1. Lu2NiAg intermetallic [#123]: r²SCAN heat of formation -0.35 eV atom⁻¹
2. Ag16Ge7SiO24 [P1], (1-13) surface: r²SCAN surface energy γ 0.63 J/m²
3. Er2InSe [Cmcm]: r2SCAN+rVV10 B0 78 GPa
4. Ta3SiC2 [P63/mmc], interstitial I: r²SCAN total magnetic moment of the cell with one extra I atom relative to the pristine cell 0.00 Bohr magnetons
5. CuAu-ordered GaAlAs2 [P-4m2]: HSE06 with spin-orbit coupling where it matters, averaged at 300 K, over all directions ⟨mh*⟩ (HSE06) 0.47 m_0
6. GaSiO3 [#96]: r²SCAN magnetic moment per atom 0.00 μB per atom
7. CdZn4Te4S(100) slab [#44]: r2SCAN+rVV10 surface energy γ 0.46 J/m²
8. Cu2ZrSe3 (copper zirconium selenide) [#12]: r²SCAN high-frequency dielectric constant ε∞ (r2SCAN) 10.44